Computed values

With r²SCAN's bands and phonons, by Fröhlich's formula, we obtain for AcSCl (F-43m, #216) a dimensionless Fröhlich carrier–phonon coupling (greater of αe and αh, r²SCAN phonons) of 4.1.
With r²SCAN's bands and phonons, by Fröhlich's formula, we obtain for Ba3PO2N2H (C2/c) a dimensionless Fröhlich carrier–phonon coupling (greater of αe and αh, r²SCAN phonons) of 4.8.
With r²SCAN's bands and phonons, by Fröhlich's formula, we obtain for magnesium tetraboride (Pnma, #62) a dimensionless Fröhlich carrier–phonon coupling (greater of αe and αh, r²SCAN phonons) of 0.7.
Calculations on Al4B6O15 (R3) with r²SCAN's bands and phonons, by Fröhlich's formula yield a dimensionless Fröhlich carrier–phonon coupling (greater of αe and αh, r²SCAN phonons) of 5.3.